Relaxed structures from a DFT study of a Ga vacancy near the interface of pseudomorphic In0.5Ga0.5As on InP(001)

They can include metastable forms and reference structures, such as a clean host or a free molecule. Learned potentials proposed many of the starting structures, and made any amorphous part.

A periodic cell (As56Ga23In72P40, charge +3), relaxed in HSE06:
191
Lattice="11.8138 0 0 0 11.8138 0 0 0 35.5036" pbc="T T T"
As 4.37 1.548 0.752
As 10.277 1.546 0.754
As 1.526 4.322 0.753
As 7.432 4.321 0.753
As 4.37 7.455 0.753
As 10.277 7.454 0.751
As 1.526 10.229 0.752
As 7.433 10.228 0.753
Ga 2.947 2.932 2.215
Ga 8.853 2.929 2.215
In 5.899 5.884 2.179
In 11.807 5.886 2.178
Ga 2.946 8.838 2.215
Ga 8.853 8.834 2.214
In 5.901 11.793 2.178
In 11.809 11.791 2.18
As 1.596 1.432 3.673
As 7.501 1.43 3.675
As 4.306 4.422 3.673
As 10.213 4.421 3.67
As 1.594 7.338 3.673
As 7.501 7.336 3.674
As 4.306 10.331 3.67
As 10.215 10.323 3.67
In 5.901 2.924 5.106
In 11.811 2.927 5.101
Ga 2.948 5.876 5.136
Ga 8.854 5.87 5.134
In 5.899 8.829 5.1
In 11.809 8.828 5.107
Ga 2.954 11.787 5.135
Ga 8.859 11.776 5.13
As 10.233 1.44 6.594
As 4.32 1.45 6.61
As 1.586 4.389 6.606
As 7.489 4.388 6.607
As 10.23 7.342 6.603
As 4.322 7.353 6.603
As 1.589 10.298 6.6
As 7.489 10.293 6.599
Ga 8.856 2.896 8.03
Ga 2.952 8.822 8.04
Ga 8.847 8.804 8.031
In 0.019 11.792 8.045
In 5.915 11.783 8.048
Ga 2.955 2.923 8.055
In 0.002 5.864 8.057
In 5.898 5.866 8.054
As 7.497 1.443 9.548
As 4.317 4.39 9.549
As 10.226 4.351 9.522
As 1.598 7.345 9.536
As 7.497 7.333 9.545
As 4.324 10.301 9.528
As 10.223 10.294 9.497
As 1.601 1.442 9.557
Ga 8.837 5.794 10.946
In 11.8 8.829 10.94
Ga 8.874 11.75 10.933
In 0.004 2.914 11.007
In 5.903 2.915 11.004
Ga 2.954 5.87 10.985
In 5.889 8.809 10.978
Ga 2.996 11.791 10.98
As 10.266 7.26 12.4
As 1.613 10.261 12.443
As 4.348 1.432 12.515
As 10.177 1.406 12.502
As 1.592 4.404 12.484
As 7.488 4.376 12.511
As 4.324 7.335 12.482
As 7.488 10.342 12.477
Ga 8.569 8.49 13.576
In 0.299 0.243 13.722
Ga 2.992 2.962 13.925
Ga 2.995 8.836 13.923
Ga 8.861 2.917 13.975
In 11.806 5.833 13.975
In 5.897 5.867 13.966
In 5.916 11.78 14.025
As 4.329 4.388 15.449
As 10.215 4.37 15.438
As 1.609 7.369 15.373
As 7.498 7.397 15.448
As 4.303 10.29 15.436
As 1.634 1.541 15.491
As 7.498 1.481 15.538
As 8.977 11.761 16.847
Ga 2.97 5.89 16.887
Ga 8.868 5.87 16.854
In 5.918 8.896 16.94
Ga 2.986 11.805 16.874
In 5.883 2.973 17.027
In 11.788 2.953 16.97
In 0.284 8.613 17.198
As 4.318 1.405 18.392
As 10.174 1.424 18.411
As 1.511 4.544 18.375
As 7.419 4.585 18.38
As 4.361 7.328 18.361
As 10.21 7.313 18.357
As 1.532 10.504 18.389
As 7.448 10.539 18.363
In 11.752 0.012 20.022
In 5.868 0.086 20.026
In 2.914 2.986 19.971
In 8.77 3.03 20.002
In 11.793 5.928 20.005
In 5.87 5.951 20.008
In 2.957 8.882 19.973
In 8.851 8.921 19.964
P 1.425 1.519 21.42
P 4.417 4.432 21.428
P 10.322 4.439 21.431
P 1.454 7.428 21.422
P 7.358 7.451 21.412
P 4.434 10.346 21.426
P 7.352 1.53 21.467
P 10.322 10.332 21.459
In 2.924 0.023 22.903
In 8.837 0.023 22.938
In 2.934 5.925 22.911
In 8.836 5.946 22.907
In 5.871 2.987 22.97
In 11.788 2.976 22.955
In 5.891 8.884 22.954
In 11.806 8.869 22.961
P 4.394 1.485 24.377
P 10.314 1.492 24.386
P 1.463 4.455 24.375
P 7.372 4.468 24.375
P 4.408 7.394 24.372
P 10.314 7.393 24.381
P 1.469 10.362 24.377
P 7.367 10.361 24.388
In 5.88 0.017 25.872
In 11.798 0.014 25.872
In 2.929 2.968 25.872
In 8.837 2.976 25.871
In 5.887 5.926 25.871
In 11.794 5.918 25.871
In 2.938 8.874 25.869
In 8.843 8.874 25.875
P 1.459 1.486 27.324
P 7.364 1.49 27.318
P 4.415 4.44 27.318
P 10.323 4.44 27.323
P 1.461 7.393 27.318
P 7.367 7.394 27.323
P 4.415 10.346 27.323
P 10.325 10.347 27.321
In 2.936 0.006 28.808
In 8.842 0.008 28.802
In 5.888 2.961 28.804
In 11.796 2.959 28.806
In 2.937 5.913 28.804
In 8.843 5.913 28.807
In 5.891 8.867 28.806
In 11.799 8.865 28.804
P 4.413 1.485 30.263
P 10.318 1.484 30.263
P 1.47 4.424 30.262
P 7.376 4.423 30.263
P 4.412 7.391 30.262
P 10.32 7.392 30.263
P 1.469 10.33 30.264
P 7.377 10.332 30.262
In 5.892 5.904 31.719
In 11.8 5.904 31.719
In 5.894 11.812 31.719
In 11.799 11.811 31.719
In 2.939 2.951 31.757
In 8.846 2.95 31.757
In 2.94 8.857 31.757
In 8.847 8.858 31.756
P 1.461 1.447 33.206
P 7.369 1.447 33.207
P 4.426 4.444 33.206
P 10.333 4.443 33.206
P 1.462 7.354 33.206
P 7.368 7.354 33.205
P 4.427 10.351 33.206
P 10.333 10.351 33.206
In 11.803 8.849 34.65
In 5.896 2.942 34.65
In 11.802 2.942 34.651
In 2.942 5.895 34.7
In 8.848 5.894 34.698
In 5.896 8.849 34.65
In 2.942 11.802 34.699
In 8.85 11.801 34.7

A periodic cell (As56Ga23In72P40, charge +3), relaxed in HSE06:
191
Lattice="11.8138 0 0 0 11.8138 0 0 0 35.5036" pbc="T T T"
As 4.366 1.549 0.757
As 10.273 1.549 0.756
As 1.521 4.325 0.756
As 7.428 4.324 0.756
As 4.365 7.456 0.756
As 10.273 7.456 0.757
As 1.52 10.232 0.756
As 7.427 10.231 0.755
Ga 2.94 2.933 2.224
Ga 8.847 2.932 2.224
In 5.892 5.885 2.189
In 11.8 5.885 2.19
Ga 2.939 8.84 2.224
Ga 8.845 8.839 2.224
In 5.893 11.792 2.189
In 11.798 11.792 2.19
As 1.583 1.437 3.675
As 7.491 1.434 3.676
As 4.295 4.426 3.677
As 10.203 4.424 3.677
As 1.583 7.343 3.676
As 7.489 7.343 3.675
As 4.295 10.332 3.677
As 10.2 10.332 3.676
In 5.889 2.925 5.111
In 11.798 2.927 5.115
Ga 2.936 5.882 5.145
Ga 8.842 5.88 5.141
In 5.888 8.832 5.114
In 11.794 8.834 5.112
Ga 2.935 11.789 5.142
Ga 8.841 11.785 5.147
As 4.303 1.453 6.605
As 10.212 1.451 6.607
As 1.568 4.399 6.609
As 7.474 4.397 6.603
As 4.304 7.36 6.61
As 10.211 7.357 6.604
As 1.564 10.306 6.603
As 7.47 10.3 6.611
Ga 8.841 2.923 8.046
Ga 2.927 8.831 8.048
Ga 8.836 8.819 8.05
Ga 2.936 2.924 8.05
In 5.886 5.87 8.059
In 11.792 5.878 8.06
In 5.877 11.778 8.059
In 11.793 11.78 8.062
As 1.574 1.448 9.537
As 7.475 1.446 9.527
As 4.294 4.395 9.544
As 10.202 4.395 9.539
As 7.48 7.338 9.545
As 1.57 7.355 9.539
As 4.279 10.303 9.541
As 10.2 10.291 9.533
In 5.891 2.917 10.981
In 11.803 2.929 10.979
Ga 2.933 5.879 10.98
Ga 8.839 5.855 10.992
In 5.865 8.808 10.969
In 11.787 8.821 10.987
Ga 2.92 11.782 10.988
Ga 8.83 11.77 10.957
As 10.21 1.425 12.439
As 7.452 10.3 12.439
As 4.309 1.434 12.472
As 1.564 4.411 12.478
As 7.472 4.377 12.496
As 4.294 7.338 12.48
As 10.202 7.338 12.485
As 1.542 10.31 12.484
Ga 2.961 2.939 13.88
Ga 8.847 2.858 13.885
In 5.877 5.857 13.939
In 11.792 5.877 13.949
Ga 2.906 8.815 13.894
Ga 8.77 8.799 13.87
In 5.845 11.71 13.921
In 11.756 11.784 13.932
As 1.597 1.434 15.379
As 7.479 1.37 15.407
As 4.307 4.363 15.423
As 10.143 4.355 15.421
As 1.56 7.387 15.423
As 7.476 7.35 15.404
As 4.245 10.271 15.411
As 10.12 10.282 15.398
In 0.28 3.233 16.649
Ga 2.987 5.928 16.845
In 5.893 8.845 16.837
As 8.982 0.069 16.911
In 5.897 2.886 16.904
Ga 8.858 5.913 16.865
In 11.762 8.839 16.902
Ga 2.963 11.809 16.861
As 7.462 10.445 18.246
As 7.428 4.496 18.318
As 4.388 7.316 18.342
As 1.495 10.432 18.313
As 4.355 1.367 18.354
As 1.589 4.571 18.411
As 10.262 7.278 18.352
In 5.922 0.006 19.924
In 2.999 2.953 19.929
In 2.959 8.859 19.917
In 8.862 8.87 19.88
In 5.891 5.923 19.968
In 0.001 5.953 19.972
In 8.619 3.251 20.232
In 0.27 11.59 20.255
P 7.373 1.461 21.436
P 4.447 4.418 21.421
P 1.478 7.422 21.417
P 7.382 7.428 21.384
P 4.461 10.324 21.38
P 10.3 10.317 21.428
P 1.506 1.555 21.462
P 10.402 4.455 21.471
In 2.958 5.917 22.901
In 8.85 5.968 22.925
In 5.905 8.862 22.92
In 3.009 11.806 22.918
In 8.87 0.011 22.961
In 0 2.954 23.009
In 5.891 2.969 22.96
In 0.012 8.851 22.954
P 4.437 1.475 24.39
P 10.334 1.472 24.409
P 7.398 4.45 24.362
P 1.496 4.454 24.384
P 4.431 7.384 24.361
P 10.338 7.396 24.39
P 7.38 10.338 24.371
P 1.494 10.354 24.359
In 2.955 2.96 25.884
In 8.852 2.97 25.886
In 0.005 5.911 25.883
In 5.905 5.913 25.865
In 2.959 8.86 25.864
In 8.853 8.871 25.885
In 0.017 11.806 25.885
In 5.914 11.808 25.884
P 1.481 1.477 27.325
P 7.383 1.48 27.323
P 4.438 4.435 27.32
P 10.34 4.436 27.325
P 1.481 7.39 27.319
P 7.38 7.381 27.319
P 4.429 10.334 27.319
P 10.343 10.338 27.324
In 8.861 0 28.814
In 5.903 2.952 28.814
In 11.812 2.951 28.813
In 2.953 5.906 28.811
In 8.856 5.907 28.816
In -0.001 8.856 28.815
In 5.902 8.855 28.811
In 2.954 11.809 28.816
P 4.423 1.479 30.265
P 10.331 1.481 30.266
P 1.481 4.42 30.262
P 7.387 4.418 30.265
P 4.423 7.386 30.265
P 10.33 7.387 30.265
P 1.48 10.325 30.265
P 7.387 10.325 30.26
In 5.901 5.898 31.729
In 11.808 5.897 31.728
In 5.902 11.804 31.727
In 11.808 11.805 31.73
In 2.947 2.945 31.766
In 8.854 2.945 31.768
In 2.947 8.851 31.767
In 8.854 8.853 31.765
P 1.465 1.445 33.209
P 7.372 1.444 33.208
P 4.429 4.441 33.209
P 10.337 4.442 33.209
P 1.465 7.351 33.208
P 7.372 7.352 33.208
P 4.43 10.348 33.208
P 10.336 10.348 33.208
In 5.897 2.938 34.66
In 11.804 2.939 34.66
In 2.943 5.892 34.709
In 8.85 5.892 34.709
In 5.896 8.845 34.66
In 11.803 8.845 34.66
In 2.944 11.799 34.709
In 8.85 11.799 34.709

A periodic cell (As56Ga23In72P40, charge +1), relaxed in HSE06:
191
Lattice="11.8138 0 0 0 11.8138 0 0 0 35.5036" pbc="T T T"
As 10.283 1.568 0.749
As 4.376 1.567 0.751
As 1.53 4.345 0.751
As 7.437 4.345 0.751
As 4.375 7.474 0.75
As 10.282 7.476 0.751
As 1.53 10.252 0.751
As 7.437 10.252 0.751
In 0.01 0.016 2.195
In 5.918 0.014 2.196
Ga 2.962 2.966 2.227
Ga 8.87 2.967 2.227
In 0.01 5.921 2.194
In 5.917 5.922 2.196
Ga 2.963 8.873 2.228
Ga 8.868 8.874 2.228
As 1.607 1.479 3.687
As 7.517 1.477 3.685
As 4.319 4.464 3.684
As 10.228 4.464 3.684
As 1.608 7.383 3.685
As 7.513 7.387 3.688
As 4.322 10.37 3.686
As 10.226 10.373 3.684
In 0.021 2.983 5.141
In 5.928 2.981 5.135
In 0.019 8.889 5.134
In 5.928 8.891 5.146
Ga 2.973 0.025 5.163
Ga 8.88 0.028 5.167
Ga 2.972 5.932 5.166
Ga 8.88 5.934 5.163
As 4.346 1.509 6.625
As 10.251 1.512 6.633
As 1.605 4.46 6.636
As 7.511 4.46 6.626
As 4.34 7.414 6.631
As 10.25 7.419 6.625
As 1.604 10.364 6.626
As 7.515 10.372 6.638
In 0.033 0.04 8.101
In 5.936 0.048 8.108
Ga 2.99 2.99 8.088
Ga 8.888 2.999 8.089
In 5.935 5.944 8.101
In 0.029 5.956 8.104
Ga 2.977 8.898 8.089
Ga 8.894 8.899 8.091
As 1.637 1.515 9.572
As 7.525 1.542 9.581
As 4.348 4.465 9.579
As 10.243 4.486 9.575
As 1.618 7.436 9.585
As 7.524 7.435 9.569
As 4.346 10.369 9.569
As 10.265 10.371 9.579
Ga 3.004 0.039 11.037
Ga 8.893 0.047 11.014
In 0.051 3.017 11.008
Ga 2.992 5.956 11.033
Ga 8.888 5.976 11.042
In 5.934 8.902 11.043
In 5.955 3.027 11.068
In 0.05 8.921 11.073
As 4.384 1.504 12.523
As 10.278 1.528 12.467
As 1.622 4.492 12.506
As 4.362 7.418 12.531
As 10.245 7.455 12.541
As 7.519 10.402 12.5
As 7.512 4.548 12.557
As 1.669 10.386 12.554
Ga 3.015 3.012 13.93
Ga 8.955 3.048 13.895
In 5.937 0.008 14.024
In 0.083 0.115 13.953
In 0.043 5.977 13.981
Ga 3.049 8.898 14.022
Ga 8.847 8.934 13.984
In 5.946 6.035 14.094
As 1.676 1.558 15.43
As 7.602 1.568 15.392
As 10.248 4.488 15.426
As 10.269 10.448 15.414
As 4.359 4.435 15.453
As 1.613 7.466 15.461
As 7.494 7.597 15.591
As 4.456 10.309 15.575
Ga 3.005 0.019 16.857
In 0.05 3.017 16.862
Ga 2.974 5.936 16.876
Ga 8.857 5.966 16.859
As 8.776 11.791 16.891
In 5.945 2.956 16.951
In 0.002 8.924 16.957
In 6.103 9.106 17.377
As 10.292 1.402 18.234
As 4.471 1.3 18.36
As 1.554 4.532 18.367
As 7.458 4.552 18.352
As 4.391 7.313 18.361
As 10.216 7.374 18.357
As 1.581 10.446 18.358
In 5.979 11.442 19.782
In 2.964 2.878 19.9
In 8.801 2.89 19.87
In 2.917 8.796 19.929
In 8.622 8.844 19.881
In 11.762 11.757 19.906
In 5.843 5.859 19.959
In 11.754 5.899 19.951
P 7.325 1.321 21.251
P 10.223 10.278 21.304
P 1.416 1.453 21.355
P 4.401 4.346 21.4
P 10.3 4.347 21.357
P 7.298 7.338 21.432
P 1.418 7.36 21.404
P 4.401 10.249 21.402
In 5.882 2.825 22.815
In 11.725 8.822 22.85
In 2.908 11.776 22.831
In 8.818 11.781 22.836
In 11.783 2.916 22.877
In 8.83 5.836 22.852
In 2.915 5.856 22.861
In 5.85 8.813 22.93
P 4.39 1.413 24.319
P 10.296 1.429 24.317
P 7.341 4.341 24.29
P 1.443 4.391 24.337
P 10.283 7.332 24.325
P 1.418 10.3 24.298
P 7.359 10.308 24.335
P 4.376 7.32 24.355
In 2.93 2.912 25.809
In 8.828 2.91 25.809
In 5.881 5.835 25.798
In 11.781 5.875 25.814
In 2.897 8.826 25.806
In 8.824 8.823 25.818
In 5.875 11.772 25.818
In 11.779 11.776 25.805
P 1.446 1.439 27.273
P 7.351 1.44 27.282
P 4.403 4.386 27.283
P 10.304 4.394 27.275
P 7.348 7.331 27.268
P 1.438 7.351 27.285
P 4.389 10.298 27.273
P 10.309 10.302 27.279
In 5.878 8.824 28.75
In 5.887 2.923 28.769
In 11.792 2.926 28.757
In 2.932 5.88 28.761
In 8.837 5.878 28.763
In 11.788 8.836 28.769
In 2.929 11.786 28.763
In 8.838 11.785 28.764
P 4.403 1.457 30.235
P 10.312 1.46 30.231
P 1.46 4.398 30.23
P 7.368 4.399 30.236
P 4.403 7.365 30.233
P 10.308 7.365 30.234
P 1.46 10.307 30.236
P 7.362 10.299 30.225
In 2.941 2.939 31.732
In 8.85 2.938 31.733
In 5.895 5.892 31.697
In 11.802 5.892 31.695
In 2.941 8.845 31.733
In 8.844 8.845 31.731
In 5.895 11.795 31.694
In 11.801 11.801 31.697
P 1.46 1.445 33.191
P 7.366 1.442 33.187
P 4.424 4.439 33.189
P 10.332 4.44 33.189
P 1.459 7.351 33.19
P 7.366 7.351 33.191
P 4.425 10.346 33.19
P 10.33 10.347 33.187
In -0.001 2.953 34.646
In 5.906 2.951 34.645
In 5.905 8.859 34.648
In 11.811 8.86 34.646
In 2.952 5.906 34.694
In 8.859 5.906 34.694
In 2.953 11.813 34.694
In 8.859 11.813 34.693

A periodic cell (As56Ga23In72P40, net moment 1 μB), relaxed in HSE06:
191
Lattice="11.8138 0 0 0 11.8138 0 0 0 35.5036" pbc="T T T"
As 4.377 1.569 0.748
As 10.284 1.569 0.749
As 1.531 4.346 0.749
As 7.437 4.346 0.749
As 4.375 7.475 0.75
As 10.282 7.476 0.749
As 1.53 10.253 0.749
As 7.437 10.253 0.749
In 0.006 0.011 2.194
In 5.913 0.01 2.194
Ga 2.958 2.963 2.226
Ga 8.866 2.964 2.225
In 0.005 5.918 2.193
In 5.912 5.917 2.195
Ga 2.957 8.87 2.226
Ga 8.864 8.871 2.226
As 1.602 1.474 3.683
As 7.51 1.474 3.681
As 4.314 4.459 3.682
As 10.222 4.46 3.681
As 1.601 7.38 3.683
As 7.508 7.382 3.683
As 4.314 10.366 3.681
As 10.22 10.368 3.682
In 0.011 2.975 5.138
In 5.918 2.971 5.137
In 0.008 8.88 5.137
In 5.915 8.881 5.14
Ga 2.963 0.017 5.163
Ga 8.869 0.019 5.165
Ga 2.961 5.924 5.164
Ga 8.869 5.926 5.163
As 4.335 1.497 6.623
As 10.239 1.503 6.625
As 1.593 4.451 6.628
As 7.5 4.451 6.623
As 4.33 7.405 6.625
As 10.236 7.409 6.623
As 1.593 10.357 6.623
As 7.498 10.361 6.627
In 0.016 0.029 8.101
In 5.92 0.029 8.111
Ga 2.972 2.978 8.085
Ga 8.875 2.985 8.088
In 0.012 5.94 8.103
In 5.92 5.933 8.102
Ga 2.963 8.885 8.088
Ga 8.869 8.887 8.088
As 1.615 1.509 9.564
As 7.512 1.523 9.571
As 4.33 4.451 9.568
As 10.23 4.466 9.571
As 1.602 7.421 9.574
As 7.506 7.42 9.569
As 4.327 10.354 9.568
As 10.235 10.362 9.563
Ga 2.975 0.028 11.035
Ga 8.875 0.034 11.022
In 0.032 3.001 11.024
Ga 2.971 5.938 11.031
Ga 8.87 5.952 11.042
In 0.014 8.903 11.049
In 5.934 3.002 11.056
In 5.909 8.88 11.053
As 4.356 1.496 12.509
As 10.261 1.511 12.482
As 1.605 4.479 12.511
As 7.496 4.508 12.539
As 4.33 7.391 12.527
As 10.237 7.427 12.524
As 1.607 10.38 12.52
As 7.501 10.386 12.495
Ga 2.994 2.995 13.944
Ga 8.934 3.03 13.919
In 0.062 0.097 13.985
In 0.022 5.958 13.999
Ga 2.973 8.885 13.98
Ga 8.834 8.901 13.966
In 5.907 11.81 14.012
In 5.922 5.981 14.074
As 7.571 1.542 15.399
As 10.24 10.413 15.419
As 1.662 1.548 15.454
As 4.343 4.405 15.47
As 10.23 4.479 15.45
As 1.583 7.454 15.473
As 7.483 7.532 15.524
As 4.358 10.301 15.48
Ga 3.019 0.012 16.878
In 0.029 3.001 16.893
Ga 2.955 5.919 16.895
Ga 8.854 5.989 16.89
As 8.724 11.738 16.896
In 5.923 2.918 16.987
In 11.775 8.895 16.995
In 6.048 9.102 17.191
As 10.262 1.37 18.241
As 4.397 7.316 18.329
As 4.558 1.19 18.418
As 1.541 4.519 18.39
As 7.453 4.543 18.351
As 10.106 7.466 18.435
As 1.571 10.439 18.355
In 6.233 11.311 19.831
In 3.022 2.851 19.882
In 8.812 2.902 19.885
In 11.728 5.955 19.933
In 2.952 8.814 19.918
In 8.479 9.13 19.915
In 11.775 11.765 19.922
In 5.87 5.899 19.954
P 7.35 1.373 21.31
P 1.448 1.466 21.354
P 4.426 4.364 21.388
P 10.32 4.37 21.358
P 1.44 7.376 21.395
P 7.336 7.374 21.42
P 4.445 10.266 21.388
P 10.288 10.299 21.37
In 5.91 2.871 22.832
In 2.932 5.866 22.841
In 8.844 5.869 22.837
In 2.95 11.782 22.814
In 8.864 0.005 22.852
In 11.81 2.935 22.864
In 5.86 8.806 22.92
In 11.777 8.842 22.868
P 4.412 1.435 24.32
P 10.335 1.463 24.341
P 1.465 4.407 24.338
P 7.37 4.38 24.311
P 10.311 7.348 24.329
P 1.467 10.321 24.317
P 7.377 10.321 24.326
P 4.386 7.324 24.363
In 2.949 2.924 25.803
In 8.85 2.935 25.812
In 5.898 5.857 25.804
In 11.798 5.888 25.81
In 2.926 8.838 25.813
In 8.842 8.84 25.804
In 5.898 11.784 25.804
In 11.811 11.792 25.806
P 1.469 1.455 27.285
P 7.37 1.454 27.282
P 4.419 4.399 27.289
P 10.326 4.413 27.288
P 1.456 7.362 27.291
P 7.368 7.353 27.275
P 4.417 10.314 27.281
P 10.329 10.316 27.278
In 5.902 2.931 28.764
In 11.808 2.937 28.758
In 2.946 5.889 28.759
In 8.851 5.894 28.762
In 5.898 8.838 28.752
In 11.801 8.847 28.763
In 2.949 11.796 28.762
In 8.854 11.796 28.756
P 4.418 1.467 30.24
P 10.324 1.47 30.233
P 1.474 4.409 30.237
P 7.38 4.409 30.237
P 4.417 7.376 30.235
P 10.321 7.378 30.239
P 1.473 10.317 30.237
P 7.379 10.313 30.231
In 2.95 2.945 31.731
In 8.858 2.945 31.729
In 5.903 5.898 31.694
In 11.81 5.899 31.694
In 2.95 8.851 31.729
In 8.854 8.853 31.731
In 5.906 11.801 31.693
In 11.81 11.806 31.693
P 7.375 1.449 33.19
P 1.467 1.45 33.191
P 4.432 4.446 33.191
P 10.339 4.446 33.19
P 1.467 7.357 33.191
P 7.372 7.357 33.191
P 4.432 10.351 33.19
P 10.338 10.354 33.19
In 0.001 2.954 34.645
In 5.909 2.953 34.644
In 0 8.861 34.644
In 5.907 8.86 34.646
In 2.955 0 34.692
In 8.862 0.001 34.692
In 2.954 5.907 34.692
In 8.861 5.907 34.692

A periodic cell (As56Ga23In72P40, charge -1, net moment 2 μB), relaxed in HSE06:
191
Lattice="11.8138 0 0 0 11.8138 0 0 0 35.5036" pbc="T T T"
As 4.376 1.565 0.747
As 10.283 1.565 0.747
As 1.53 4.342 0.747
As 7.437 4.343 0.747
As 4.376 7.472 0.747
As 10.282 7.472 0.747
As 1.53 10.25 0.747
As 7.437 10.249 0.747
In 0 0.001 2.194
In 5.906 0 2.194
Ga 2.953 2.954 2.225
Ga 8.86 2.954 2.225
In -0.001 5.907 2.194
In 5.907 5.907 2.194
Ga 2.953 8.861 2.225
Ga 8.86 8.86 2.225
As 1.597 1.462 3.679
As 7.504 1.462 3.678
As 4.309 4.446 3.678
As 10.216 4.446 3.679
As 1.597 7.369 3.678
As 7.503 7.369 3.679
As 4.309 10.353 3.679
As 10.215 10.353 3.678
In -0.001 2.953 5.141
In 5.906 2.953 5.138
In 0 8.861 5.138
In 5.907 8.861 5.141
Ga 2.953 0 5.164
Ga 8.86 0 5.162
Ga 2.953 5.907 5.162
Ga 8.86 5.907 5.163
As 4.323 1.477 6.62
As 10.23 1.474 6.621
As 1.585 4.431 6.62
As 7.491 4.429 6.619
As 4.321 7.383 6.62
As 10.229 7.385 6.619
As 1.583 10.338 6.62
As 7.489 10.341 6.62
In 5.905 0.002 8.109
Ga 8.858 2.949 8.086
Ga 2.955 2.954 8.088
In 0 5.909 8.104
In 5.905 5.905 8.104
Ga 2.951 8.86 8.088
Ga 8.862 8.866 8.086
In 0.001 11.812 8.109
As 1.596 1.486 9.564
As 7.497 1.485 9.566
As 4.316 4.421 9.564
As 10.224 4.418 9.553
As 1.589 7.394 9.564
As 7.495 7.397 9.553
As 4.31 10.329 9.564
As 10.223 10.33 9.566
Ga 2.953 0 11.039
Ga 8.86 0 11.037
In 0.003 2.955 11.049
Ga 2.953 5.907 11.032
Ga 8.86 5.907 11.009
In 5.902 8.859 11.049
In 5.905 2.951 11.058
In 0.001 8.864 11.058
As 4.328 1.455 12.519
As 10.225 1.472 12.502
As 1.59 4.443 12.505
As 7.483 4.469 12.491
As 10.236 7.346 12.491
As 4.315 7.371 12.505
As 7.494 10.342 12.502
As 1.577 10.36 12.519
Ga 8.876 2.997 13.94
Ga 8.843 8.817 13.94
In 11.806 0.032 14.034
Ga 2.945 2.943 13.967
In 0.002 5.895 14.022
In 5.904 5.92 14.022
Ga 2.96 8.872 13.967
In 5.913 11.782 14.034
As 7.468 1.587 15.386
As 4.309 4.399 15.44
As 1.596 7.416 15.44
As 10.251 10.228 15.386
As 1.576 1.535 15.472
As 10.241 4.389 15.46
As 7.478 7.426 15.46
As 4.329 10.28 15.472
Ga 2.953 0 16.858
Ga 2.953 5.907 16.893
Ga 8.86 5.907 16.856
In 5.907 2.965 16.986
In 11.812 8.85 16.986
In 11.73 2.877 17.069
In 5.99 8.937 17.069
As 10.058 1.201 18.157
As 7.661 10.614 18.157
As 4.378 1.353 18.369
As 1.532 4.515 18.353
As 7.473 4.528 18.378
As 4.374 7.3 18.353
As 10.246 7.287 18.379
As 1.527 10.462 18.369
In 8.947 2.872 19.836
In 8.773 8.943 19.836
In 11.708 0.092 19.864
In 2.953 2.941 19.907
In 2.953 8.874 19.906
In 6.012 11.723 19.864
In 5.911 5.912 19.956
In 11.808 5.903 19.956
P 1.446 1.488 21.379
P 7.385 1.491 21.364
P 4.437 4.405 21.4
P 10.336 4.395 21.392
P 1.469 7.41 21.4
P 7.383 7.42 21.392
P 4.46 10.327 21.379
P 10.335 10.324 21.364
In 2.953 0 22.817
In 8.86 0 22.822
In 2.953 5.907 22.846
In 8.86 5.907 22.83
In 5.921 2.935 22.862
In 0.002 2.953 22.879
In 5.904 8.861 22.879
In 11.798 8.879 22.861
P 4.423 1.468 24.331
P 10.33 1.467 24.339
P 1.482 4.438 24.345
P 7.388 4.434 24.333
P 4.424 7.377 24.345
P 10.331 7.381 24.333
P 1.483 10.347 24.331
P 7.39 10.348 24.339
In 0.001 0.001 25.801
In 5.904 0 25.801
In 2.957 2.951 25.804
In 8.861 2.953 25.802
In 5.909 5.902 25.805
In 11.811 5.912 25.805
In 2.949 8.863 25.804
In 8.859 8.862 25.802
P 1.476 1.476 27.288
P 7.38 1.477 27.286
P 4.432 4.429 27.289
P 10.337 4.432 27.287
P 1.474 7.385 27.289
P 7.382 7.383 27.287
P 4.43 10.338 27.288
P 10.339 10.337 27.286
In 2.953 0 28.758
In 8.86 0 28.755
In 0 2.954 28.755
In 5.908 2.953 28.758
In 2.953 5.907 28.756
In 8.86 5.907 28.758
In 5.906 8.86 28.755
In 11.812 8.862 28.758
P 4.425 1.484 30.239
P 10.332 1.484 30.236
P 1.481 4.423 30.238
P 7.388 4.423 30.239
P 4.425 7.391 30.238
P 10.331 7.391 30.239
P 1.481 10.331 30.239
P 7.388 10.33 30.236
In 5.907 0 31.691
In 11.813 0.001 31.691
In 2.953 2.954 31.728
In 8.86 2.953 31.728
In 0 5.907 31.692
In 5.906 5.907 31.692
In 2.953 8.861 31.728
In 8.859 8.861 31.728
P 1.47 1.456 33.19
P 7.377 1.456 33.19
P 4.435 4.452 33.191
P 10.343 4.451 33.191
P 1.47 7.363 33.191
P 7.377 7.363 33.191
P 4.436 10.358 33.19
P 10.342 10.359 33.19
In 0 2.954 34.644
In 5.907 2.953 34.643
In -0.001 8.861 34.643
In 5.906 8.861 34.644
In 2.953 0 34.69
In 8.86 0 34.691
In 2.953 5.907 34.691
In 8.86 5.907 34.69
